crystal; space group; system; method; VBM depth below vacuum [eV]
Pb2Tl2Se3 (1 1 0); C2/m; thickness t = 4.1 Å; r²SCAN+SOC; 4.87
CdMgS2 (1 1 0); Pmc21; thickness t = 14.1 Å; DFT (PBEsol); 6.23
ZnLiFrPo2 (1 0 0); I-4m2; thickness t = 6.8 Å; DFT (r2SCAN); 3.95
VPt3S2Se6; -; sheet; DFT (r2SCAN); 5.50
NaO; P63/mmc; (11-20) surface, 7.4 Å film; TASK; 2.46
AuAgCa2As2; -; (11-20) slab, ~9 Å thick, outermost Ag replaced by Cu; DFT (PBEsol); 4.15
NiRb2H4; -; (100) slab, thickness ≈ 9 Å, indices referred to the ordered cell, Cl substituted for the outermost H; HSE12; 6.33
PaCl4; -; (001) slab, ~8 Å thick, outermost Cl replaced by I; HISS; 6.88